First-principles data

1. V10Ge7 [P-31m], Al-for-Ge substitution (Al_Ge) (6-fold site), 7.14% Al doping: HISS density of states within about 0.4 eV of the Fermi level 0.419 states/eV per atom
2. BiO2 [P-1], Ru substituting for Bi (6-fold site), 1 in 12: rMS-RPBEl net spin moment of the cell 3.003 μB, largest spin moment on one atom 1.863 μB
3. (110)-oriented Ba2Se3 surface [I4_1md], film 12.8 angstroms in thickness: rev-vdW-DF2 theoretical smallest direct gap 1.160 eV
4. VTe3 [P2_1/m], 2D sheet, 2-layer slab: optPBE-vdW net moment 0.14 μB/atom
5. Ta2ZrMgO8 [P2], neutral vacant O site (VO) (site 4 of 4), 24 atoms per supercell: HISS theoretical widest gap near the Fermi level 3.739 eV, theoretical gap between filled and empty levels 2.392 eV
6. Ag5ScY4 [P4/mmm]: HSE03 density of states within about 0.2 eV of the Fermi level 0.546 states/eV per atom
7. AlTaTiC [P-6m2], N-for-C substitution (NC), 1 out of 8: GGA-PBEsol substitution energy -1.46 eV
8. α-strontium metasilicate, Ag-for-Sr substitution (AgSr) (site 2 of 2), 1 out of 6: MACE-MPA-0+D3(BJ) (machine-learned potential) substitution energy 7.67 eV